We ran r2SCAN+D3(BJ)-ATM on a neutral Os interstitial in La6OsI10 (P-1) (34-atom cell, from the pure elements) (remark: doubtful: it includes the strain energy of another functional's geometry) and found that its E_form is 2.44 eV. When a neutral Ga vacancy (site 1 of 3) in SnGa3La4 (Pmm2) (pure-element reservoirs, 32-atom supercell) is calculated with r2SCAN meta-GGA, the E_form is 2.36 eV. When a neutral native Y interstitial in YBaB12 (Fm-3m) (pure-element reservoirs, 56-atom supercell) is calculated with PET-OMAD-S (machine-learned potential), the E_form is 2.90 eV. When a neutral P vacancy (next to 2 Nb and 4 Ta) in Ta3Nb3AsP5 (Cm) (36-atom cell, from the pure elements) is calculated with MACE-MPA-0 (machine-learned potential), the E_form is 3.35 eV. When a neutral Mg vacancy in PtLaMg (P31m) (pure-element reservoirs, 27-atom supercell) is calculated with rev-vdW-DF2 (remark: doubtful: it includes the strain energy of another functional's geometry), the E_form is 1.42 eV. When a neutral Ga vacancy in Mg3Ga (Pmmn) (32-atom cell, Ga-rich) is calculated with DFT (PBEsol), the E_form is 1.18 eV. When a neutral Rh vacancy (site 1 of 3) in Ti4Rh5Cu (P4/mmm) (40-atom cell, from the pure elements) is calculated with r2SCAN meta-GGA, the E_form is 2.10 eV. When a neutral Pd vacancy in PdKH (Cmcm) (pure-element reservoirs, 36-atom supercell) is calculated with DFT (PBEsol), the E_form is 0.35 eV.